surface reaction CH$_2$C(C)CH_ads → CH$_2$CC_ads + CH_ads on tetragonal MoSi$_2$(112), Si termination
functional: rev-vdW-DF2
remark: the surface itself rearranges
C···C distance in the TS, breaking bond: 2.44 Å
rigid-slab imaginary frequency at the first-order saddle point, given as a positive number: 366 cm^-1
Bader charge on the adsorbate in the transition state (net): -3.72 e
ΔZPE‡ (forward): -0.13 eV

surface reaction Ru(C$_2$H$_5$)(CO)_ads → Ru(CO)_ads + C$_2$H$_5$_ads over Ru(10-15)
functional: RPBE//rev-vdW-DF2
remark: this method puts whole depositions too far uphill
reaction energy at infinite separation of the adsorbed species: -0.16 eV

hydrogen-terminated silicon (110) surface with one H atom on each topmost Si, reaction SiH4 → SiH3* + H* (opening one of the surface's Si-Si bonds), 1.25 nm² cell, gas at 10 Pa
functional: transition-state theory on rev-vdW-DF2//r2SCAN+rVV10
remark: this method missed its lab check on sticking probabilities; the product can fall back, so it assumes a further step that takes 1 s; with estimated vibrations
log10 of the net rate per site in s⁻¹ at 150 °C, for this reaction in the absence of competing ones: -25.9
log10 of the net rate per site in s⁻¹ at 250 °C, for this reaction in the absence of competing ones: -20.9
log10 of the net rate per site in s⁻¹ at 350 °C, for this reaction in the absence of competing ones: -19.2
log10 of the net rate per site in s⁻¹ at 450 °C, for this reaction in the absence of competing ones: -18.2

the gas-phase reaction MnI(CO)5 → MnI(CO)4 + CO
functional: a collision-limit estimate on PBE0-D3(BJ)
remark: not checked against measurements
maximum possible log10 k∞ at 200 °C, k∞ in s⁻¹: 4.0
maximum possible log10 k∞ at 300 °C, k∞ in s⁻¹: 6.6
maximum possible log10 k∞ at 400 °C, k∞ in s⁻¹: 8.3

baddeleyite (ZrO$_2$), tellurium substituting for oxygen, on the O site with 3 Zr neighbours at a mean 2.09 Å, net spin 1 μB at charge +1 and 0 μB at charge 0
functional: HISS
remark: it has rearranged away from the named sites; one charge is never the lowest (negative U); this method missed its lab check
ε(0/+1) − E$_v$: 3.16 eV
E$_c$ − ε(0/+1): 2.98 eV

surface reaction (CH$_3$)$_3$CNH$_2$_ads → CH$_3$C(CH$_2$)(CH$_3$)NH$_2$_ads + H_ads on Mo(110) with 3.6 × 10¹⁴ cm⁻² of preadsorbed PF$_3$, 1.12 nm² cell
functional: harmonic transition-state theory on rev-vdW-DF2
remark: this method missed its lab check on clean surfaces' barriers; any barrier to entering the layer is left out; may be too fast, as any rise to the separated fragments isn't counted
log10 of the probability of reaction per impinging gas molecule at 300 °C, provided the layer does not block it: 0.0

amorphous oxide with a metal composition of In:Ga:Zn = 1:1:4, Ga atom (bonded to 4 O; 3.97 Å from the defect) (the lower in coupling of 2 such) at an O vacancy holding one H (charge -1; as H on metal; the missing O was bonded to 4 Zn; nearest metals Zn at 1.5 Å, Zn at 1.7 Å, In at 2.1 Å, Zn at 2.7 Å and Zn at 3.3 Å)
functional: HSE06 on r2SCAN geometries
remark: such values missed their lab check; a learned potential made the glass; it may ionize in a larger cell; metals trap two of the electrons, and in HSE06 such forms are almost never as stable as charge +1
⁷¹Ga quadrupolar coupling constant C_Q: 9.5 MHz

IrIn2 [Fddd], r2SCAN structure, axes a < b < c
functional: HSE06 + Boltzmann transport with a constant mean free path
remark: not checked against measurements
transverse orbital magnetoresistance Δρ/ρ at Bλ = 100 T nm (averaged over three axes): 3.6 %
transverse orbital magnetoresistance Δρ/ρ at Bλ = 1000 T nm (averaged over three axes): 81 %
three-axis-averaged longitudinal orbital magnetoresistance at Bλ = 100 T·nm: 1.8 %
three-axis-averaged longitudinal orbital magnetoresistance at Bλ = 1000 T·nm: 32 %

Ga$_2$O$_3$ [C2/m, no. 12], β-gallia-type structure, axes b < c < a, β = 104°, in tension along [010], other stresses relaxed
functional: DFT-r2SCAN
remark: past the first instability in r2SCAN
energy relative to the unstrained structure at 10% tensile strain: 72.0 meV atom⁻¹
energy relative to the unstrained structure at 12.5% tensile strain: 105.4 meV atom⁻¹
energy relative to the unstrained structure at 15% tensile strain: 141.5 meV atom⁻¹
energy relative to the unstrained structure at 17.5% tensile strain: 178.6 meV atom⁻¹
energy relative to the unstrained structure at 18.8% tensile strain: 197.0 meV atom⁻¹
energy relative to the unstrained structure at 20% tensile strain: 214.6 meV atom⁻¹

reaction NH$_3$* + O* → NH$_2$* + OH* on the Al/Ni-terminated NiAl(110) surface
functional: optB88-vdW//rev-vdW-DF2
remark: the same calculation in rev-vdW-DF2 missed its lab check
transition-state energy relative to the separately adsorbed reactants: 0.87 eV

asymmetric Σ17 61.9° (1 -5 5)/(-7 -1 1) GB in fluorite-type CoSi$_2$ with interstitial C, site ranked 35 of 107 from the most stable by a learned potential, 0.99 solute atoms per nm²
functional: r2SCAN + Landauer transport
remark: this method missed its lab check on pure metals' clean boundaries; it moved off that site as it relaxed; may depend on the cell's size; may not be converged
excess specific resistance relative to the clean boundary: 0.31 fΩ m²
RA: 3.28 fΩ m²
electron reflection coefficient R (mean), (1 -5 5) side incidence: 72.4 %
electron reflection coefficient R (mean), (-7 -1 1) side incidence: 72.1 %
conductance per area from the Landauer formula: 0.2206 ×10¹⁵ S/m²

HfSiO$_4$ (amorphous), one Kr atom, at one cell's bottleneck, in a ring of 4 Hf, 2 Si and 6 O atoms, centred 2.04 Å from the nearest atom of the undisturbed glass, closest contact Kr to O 2.67 Å
functional: r2SCAN+rVV10
remark: a learned potential made the glass; the top is approximate, as no saddle converged
site-to-site jump distance across the barrier: 5.3 Å
greatest start-to-end displacement of an atom of the glass matrix in the activated hop: 0.8 Å
E$_m$ of that single hop from its higher-energy site (coarser settings): 0.99 eV
barrier height of that single hop above the lower of its two minima, at coarser numerical settings: 1.63 eV